Simulation summary

Compound, Space group, Functional, Largest screened d-shell local moment in the paramagnetic phase [Bohr magnetons], Maximum equal-time d-shell moment [Bohr magnetons], Mass enhancement factor
VWN2, Pmm2, PBEsol+DMFT, 0.163, 1.705, 1.175